Computed values

## VPtAl intermetallic [F$\bar{4}$3m, #216]
HSE12 results
computed band gap: 1.25 eV

## TaSi2C3 [P3m1]
PET-OMat-S (machine-learned potential) results
remark: without LO-TO splitting
top optical phonon: 790 cm⁻¹